Simulation summary

formula & case & theory & remark & result \\
\hline
otherwise clean Ge(001)-(2×1) surface & reaction F* + H* → HF(g) (recombinative desorption) at neighbouring atoms of two dimers in one row (Ge-F and Ge-H), 2.56 nm² cell & rev-vdW-DF2//r2SCAN+rVV10 & r2SCAN+rVV10 missed its lab check on barriers & E_act 1.39 eV; reverse activation energy from the adsorbed products 0.43 eV \\
hydroxylated α-cristobalite SiO2(101) (single silanols, 4.9 OH/nm²) & reaction O-WCl5* + H2O → O-WCl4(OH)* + HCl (co-reactant's ligand exchange; following O-H* + WCl6 → O-WCl5* + HCl; the grafted W is bonded to one O of the surface), 1.63 nm² cell & HSE06-D3(BJ)//r2SCAN+rVV10 with a ωB97M-V cluster correction & r2SCAN+rVV10 missed its lab check on barriers & activation energy E_a measured from the adsorbed state 1.27 eV; saddle-point energy relative to the reactant asymptote 0.50 eV; reverse activation energy relative to the adsorbed products 1.00 eV \\